Calculated properties

reaction Ru(Me-amd)2(CO)2* → Ru(Me-amd)2(CO)* + CO* on Ru(0001) precovered with 5.0 O per nm², 1.59 nm² cell, Me-amd: N,N'-dimethylacetamidinate by r2SCAN+rVV10//rev-vdW-DF2 (remark: the same calculation in rev-vdW-DF2 missed its lab check on clean surfaces' barriers; the clean surface was searched harder than the layer) -> difference in gas-referenced transition-state energy between the covered and clean surfaces (covered − clean) 1.15 eV
reaction MoO(PhEt)* → Mo(PhEt)* + O* on Mo(321) precovered with 13.2 O per nm², 1.67 nm² cell, PhEt: ethylbenzene by optB88-vdW//rev-vdW-DF2 (remark: the same calculation in rev-vdW-DF2 missed its lab check on clean surfaces' barriers; the layer has a lower arrangement that the search missed; the barrier may be too high, as the path starts above the reactants' lowest state; the clean surface was searched harder than the layer; it binds differently on the clean surface) -> difference in gas-referenced transition-state energy between the covered and clean surfaces (covered − clean) 1.74 eV
reaction of adsorbed NH3 with adsorbed F to give adsorbed NH2 and adsorbed HF on Rh(111) pre-covered with 11.9 F atoms per nm², slab area 1.01 × 10⁻¹⁴ cm² per cell by RPBE//rev-vdW-DF2 (remark: the barrier may be too high, as the path starts above the reactants' lowest state; the saddle has no imaginary mode on a rigid slab; it binds differently on the clean surface) -> difference in gas-referenced transition-state energy between the covered and clean surfaces (covered − clean) 1.49 eV
Ir(hfac)(CO)2* → Ir(CF3C(O)CC(CF3)O)(CO)2* + H* step on an iridium(111) surface precovered with 5.6 CO per nm², 1.61 nm² cell, hfac: hexafluoroacetylacetonate by rev-vdW-DF2 (remark: this method missed its lab check on clean surfaces' barriers; it binds differently on the clean surface) -> difference in gas-referenced transition-state energy between the covered and clean surfaces (covered − clean) 1.03 eV